Computed values

Formula; Space group; Case; Method; Result
K2PdC2 (potassium palladium carbide); P-3m1; (10-10) slab; r2SCAN meta-GGA; surface energy σ 0.27 J m-2
Ag5Cd3 intermetallic; C2/m; -; r2SCAN+rVV10; "density 10.13 g/cm3; cohesive energy E_c 2.54 eV/atom; D(E_F) 0.257 per eV per atom"
HfVTc intermetallic; Imma; (103) slab; r2SCAN meta-GGA; surface energy σ 2.89 J m-2
KNb3O8; P21/m; -; r2SCAN meta-GGA; heat of formation -2.78 eV/atom
TiZnAl2 intermetallic; P4/mmm; -; r2SCAN meta-GGA; net spin moment 0.00 μB per atom
ZrP2O7; Pa-3; -; r2SCAN meta-GGA; net spin moment 0.00 μB per atom
Bi7ZrSb24Se48; Cm; -; r2SCAN+rVV10; "shear elastic modulus 11 GPa; E-modulus 30 GPa"
InSb2Se (20-1) surface; P-1; -; r2SCAN+rVV10; ionization potential (IP) 4.92 eV